{"formula": "hydrogenated amorphous silicon carbonitride (SiCN:H) with 21% H (modelled as Si46N32C26H28)", "case": "reaction Si-N + HF → Si-F + H-N of one molecule with one Si-N bond, at one 1.73 Å bond picked as typical, with the attacked Si bonded to 2 N and 2 C, and the leaving N to 3 Si at angles of 121° and 122° to the bond", "xc": "rev-vdW-DF2 on r²SCAN+rVV10 geometries", "remark": "the same calculation in r2SCAN+rVV10 missed its lab check on reaction energies; the glass is a bond-switching model; this glass's gap and easiest reactions may be those of defects; the attacked bond doesn't fully break", "ΔrE relative to the infinitely separated molecule and glass, negative if exoergic [eV]": 0.82}
{"formula": "the reaction CH3CHCH* → CH2CHCH* + H* on Al/Rh-terminated RhAl(110)", "xc": "optB88-vdW//rev-vdW-DF2", "remark": "not checked against measurements", "ΔE of reaction with adsorbates at infinite separation [eV]": 0.32}
{"formula": "clean (111) surface of copper", "case": "reaction Ru(tmm)(CO)3 → Ru(tmm)(CO)2* + CO* (Ru(tmm)(CO)3 = tricarbonyl(trimethylenemethane)ruthenium) at a full inhibitor layer of methanethiol (bound by MeSH → CH3S* + ½ H2; 6.1 per nm²), less one molecule per cell,, simulation cell cross-section 1.48 nm²", "xc": "r²SCAN+rVV10", "remark": "not checked against measurements; a spectator ligand has slipped on or left its metal; the inhibitors move aside, over an unknown barrier", "reaction energy with the products still adsorbed, referenced to the separated reactants [eV]": 0.52}
{"formula": "dissociation of adsorbed CH3N(CH3)CH2CHN(CH3)CH3 into adsorbed CH3N(CH3)CH2CH and N(CH3)2 on the Si-terminated CoSi2(111) surface", "xc": "optB88-vdW//rev-vdW-DF2", "remark": "not checked against measurements", "ΔE of reaction with adsorbates at infinite separation [eV]": -0.98}
{"formula": "elementary step OSiO* + * → SiO* + O* on Ir(111)", "xc": "r²SCAN+rVV10//rev-vdW-DF2", "remark": "not checked against measurements", "ΔE of reaction with adsorbates at infinite separation [eV]": 0.31}
{"formula": "amorphous Si3N4 with 4.3 NH2 and 4.3 NH per nm²", "case": "reaction N-H* + SiHCl3 → N-SiHCl2* + HCl, 1.16 nm² cell", "xc": "optB88-vdW//r²SCAN+rVV10", "remark": "not checked against measurements; its edge-sharing tetrahedra may be unusually reactive; one patch of a glass that a learned potential made; the adsorbed by-product has given its proton to another atom; the slab has a lower form", "reaction energy with the products still adsorbed, referenced to the separated reactants [eV]": -1.01, "E_des of the gaseous product [eV]": 0.81}
{"formula": "the reaction (CH3)3CNH* + O* → (CH3)3CN* + OH* on Mo(110)", "xc": "r²SCAN+rVV10//rev-vdW-DF2", "remark": "not checked against measurements", "ΔE of reaction with adsorbates at infinite separation [eV]": -0.05}
{"formula": "surface decomposition of CH3Cl* to CH3* + Cl* on the Si termination of tetragonal-phase WSi2(112)", "xc": "rev-vdW-DF2", "remark": "not checked against measurements", "ΔE of reaction with adsorbates at infinite separation [eV]": -2.46}
{"formula": "reaction Mo(CO)6* → Mo(CO)5* + CO* on Si-terminated tetragonal MoSi2(112) precovered with 15.7 Si per nm²", "case": "cell cross-section 1.65 nm^2", "xc": "r²SCAN+rVV10//rev-vdW-DF2", "remark": "this method puts whole depositions too far uphill; the surface itself rearranges; the layer rearranges into a lower form than its reference; the search may have missed a lower arrangement of the layer; the layer is metastable", "ΔE of reaction with adsorbates at infinite separation [eV]": -0.39}
{"formula": "reaction MoCp2(NH)* → MoCp(NH)* + (Cp)* on Mo/N-terminated β-Mo2N(001)", "xc": "r²SCAN+rVV10//rev-vdW-DF2", "remark": "this method puts whole depositions too far uphill; the program warned about an electronic state", "ΔE of reaction with adsorbates at infinite separation [eV]": -0.97}
{"formula": "surface reaction ScBr2* + H* ⟶ ScBr* + HBr* on the Al/Sc-terminated Al3Sc(111) slab", "xc": "RPBE//rev-vdW-DF2", "remark": "this method puts whole depositions too far uphill", "ΔE of reaction with adsorbates at infinite separation [eV]": 2.59}
{"formula": "formation of adsorbed carbon and boron atoms from adsorbed BC on silicon-terminated TaSi2(10-12)", "xc": "optB88-vdW//rev-vdW-DF2", "remark": "not checked against measurements; the surface itself rearranges", "ΔE of reaction with adsorbates at infinite separation [eV]": 0.49}
{"formula": "bare W(110)", "case": "reaction HfCp2Me2 → Hf(C5H5)2Me* + Me* (HfCp2Me2 = bis(cyclopentadienyl)dimethylhafnium) at a full inhibitor layer of (dimethylamino)trimethylsilane (bound by SiMe3(NMe2) → SiC5H14N* + ½ H2; 2.0 per nm²), 1.48 nm² cell", "xc": "rev-vdW-DF2//r²SCAN+rVV10", "remark": "not checked against measurements; a product has no bond to the surface, and might desorb; the inhibitors move aside, over an unknown barrier", "reaction energy with the products still adsorbed, referenced to the separated reactants [eV]": 0.18}
{"formula": "NiSi(010) surface step PF2(ad) → PF(ad) + F(ad) (Ni/Si-terminated, cell edges b < a < c)", "xc": "optB88-vdW//rev-vdW-DF2", "remark": "not checked against measurements", "ΔE of reaction with adsorbates at infinite separation [eV]": -1.28}
{"formula": "reaction cyclo[CH2CHCHCHCHCH]* → C6H6* + H* on N/Ti-terminated TiN(100)", "xc": "r²SCAN+rVV10//rev-vdW-DF2", "remark": "not checked against measurements", "ΔE of reaction with adsorbates at infinite separation [eV]": 0.26}
{"formula": "the reaction RhHF5* + H* → RhF5* + H2* on Rh(111)", "xc": "rev-vdW-DF2", "remark": "this method puts whole depositions too far uphill", "ΔE of reaction with adsorbates at infinite separation [eV]": -0.31}
{"formula": "elementary step CH2CN* + * → CHCN* + H* on Co(0001)", "xc": "r²SCAN+rVV10//rev-vdW-DF2", "remark": "not checked against measurements", "ΔE of reaction with adsorbates at infinite separation [eV]": 0.02}
{"formula": "CH3I* dissociation to CH3* + I* on Si-terminated PtSi(011) (cell axes ordered b < a < c)", "xc": "RPBE//rev-vdW-DF2", "remark": "not checked against measurements", "ΔE of reaction with adsorbates at infinite separation [eV]": -2.31}
{"formula": "amorphous Si36N22C28H54 (SiCN:H, [H] = 39 at.%)", "case": "reaction Si-N + HBr → Si-Br + H-N of one molecule with one Si-N bond, one representative scissile bond of 1.77 Å making angles of 113° and 119° at N, first shells: 1 N and 3 C around the attacked Si, 3 Si around the leaving N", "xc": "r²SCAN+rVV10", "remark": "this method missed its lab check on reaction energies; the glass is a bond-switching model", "ΔrE relative to the infinitely separated molecule and glass, negative if exoergic [eV]": 0.77}
{"formula": "reaction Ru(EtCp)2* → Ru(cyclo[C(CH2CH3)CCHCHCH])(EtCp)* + H* on Ru(10-15)", "xc": "RPBE//rev-vdW-DF2", "remark": "this method puts whole depositions too far uphill", "ΔE of reaction with adsorbates at infinite separation [eV]": -2.36}
{"formula": "amorphous HfO2 with 6.7 OH per 100 Å² of surface", "case": "reaction O-H* + HfCp(NMe2)3 → O-Hf(C5H5)(NMe2)2* + HNMe2 (HfCp(NMe2)3 = (cyclopentadienyl)tris(dimethylamido)hafnium) at a full inhibitor layer of 1,3-dimethylimidazol-2-ylidene (bound by IMe + H* → C5H9N2*; 0.8 per nm²), simulation cell cross-section 1.19 nm²", "xc": "r²SCAN+rVV10", "remark": "not checked against measurements; one patch of a glass that a learned potential made", "reaction energy with the products still adsorbed, referenced to the separated reactants [eV]": -2.61, "reaction energy from the separated reactants to the separated products [eV]": -1.84}
{"formula": "Si(100)-(2×1), with one H on each dimer atom", "case": "etch step H(g) → H (on the site's own Si), with the surface's Ge-Si parted (the first reaction of H• near the Si-Si dimer bond of (*Ge)(*Si)(*SiH)SiH; Ge in place of one of the site's Si neighbours), 1.18 nm² cell", "xc": "HSE06-D3(BJ)//r²SCAN+rVV10", "remark": "not checked against measurements", "reaction energy from the separated reactants to the product [eV]": -1.04}
{"formula": "AlCl + H → Al + HCl (all species adsorbed on Al-terminated Al3Ta(110))", "xc": "optB88-vdW//rev-vdW-DF2", "remark": "this method puts whole depositions too far uphill", "ΔE of reaction with adsorbates at infinite separation [eV]": 1.08}
{"formula": "TiF4(ad) + Al(CH3CH(CH2)CH3)3(ad) → TiF3(ad) + Al(CH3CH(CH2)CH3)3F(ad) on Al3Ti(110) (Al-terminated)", "xc": "RPBE//rev-vdW-DF2", "remark": "this method puts whole depositions too far uphill", "ΔE of reaction with adsorbates at infinite separation [eV]": 0.09}
{"formula": "otherwise H-passivated Ge(001)-2×1 surface", "case": "reaction SiH2Cl* + H* → SiH2* + HCl(g) (elimination from an adsorbed fragment; the group's Cl leaves with the other site's H) at neighbouring atoms of two dimers in one row (Ge-SiH2Cl and Ge-H), periodic surface cell, 2.56 nm²", "xc": "RPBE//r²SCAN+rVV10", "remark": "not checked against measurements", "ΔE_rxn (separated products, best site found) [eV]": 1.44}
{"formula": "amorphous TiO2 with 4.1 OH per 100 Å² of surface", "case": "reaction Ru(tmm)(CO)3 → Ru(tmm)(CO)2* + CO (Ru(tmm)(CO)3 = tricarbonyl(trimethylenemethane)ruthenium) at a full inhibitor layer of ethanol (bound by EtOH + OH* → C2H5O* + H2O; 4.1 per nm²), less one molecule per cell,, simulation cell cross-section 1.46 nm²", "xc": "HSE06-D3(BJ)//r²SCAN+rVV10", "remark": "not checked against measurements; one patch of a glass that a learned potential made", "reaction energy with the products still adsorbed, referenced to the separated reactants [eV]": 0.67, "reaction energy from the separated reactants to the separated products [eV]": 0.94}
{"formula": "amorphous SiO2 with 4.1 OH per nm²", "case": "reaction OH* + OctPO3H2 → C8H18O3P* + H2O (OctPO3H2 = octylphosphonic acid), 2.90 nm² cell", "xc": "HSE06-D3(BJ)//r²SCAN+rVV10", "remark": "not checked against measurements; one patch of a glass that a learned potential made; the slab has a lower form", "reaction energy with the products still adsorbed, referenced to the separated reactants [eV]": -1.41, "reaction energy from the separated reactants to the separated products [eV]": -1.31, "E_des of the gaseous product [eV]": 0.09}
{"formula": "the reaction CH3O* → HCHO* + H* on Co/Si-terminated CoSi(100)", "xc": "r²SCAN+rVV10//rev-vdW-DF2", "remark": "not checked against measurements; the energy of spin polarization is rev-vdW-DF2's; the slab's lower magnetic state isn't used", "ΔE of reaction with adsorbates at infinite separation [eV]": 0.50}
{"formula": "CH2C* ⟶ CH2* + C* dissociation on the Si-terminated (111) facet of TiSi2 (C54 phase)", "xc": "optB88-vdW//rev-vdW-DF2", "remark": "not checked against measurements; the surface itself rearranges", "ΔE of reaction with adsorbates at infinite separation [eV]": 0.06}
{"formula": "dissociation of adsorbed Al(C2H5)F into adsorbed Al(C2H5) and F on the Al/Ir-terminated IrAl(110) surface", "xc": "optB88-vdW//rev-vdW-DF2", "remark": "this method puts whole depositions too far uphill", "ΔE of reaction with adsorbates at infinite separation [eV]": 0.85}
{"formula": "dissociation of adsorbed AlH2Cl into adsorbed AlHCl and H on the Al/Co-terminated CoAl(110) surface", "xc": "optB88-vdW//rev-vdW-DF2", "remark": "this method puts whole depositions too far uphill", "ΔE of reaction with adsorbates at infinite separation [eV]": -0.19}
{"formula": "HfCl4* → HfCl3* + Cl* on Si-terminated HfSi(210) (b < c < a)", "xc": "r²SCAN+rVV10//rev-vdW-DF2", "remark": "this method puts whole depositions too far uphill", "ΔE of reaction with adsorbates at infinite separation [eV]": 0.07}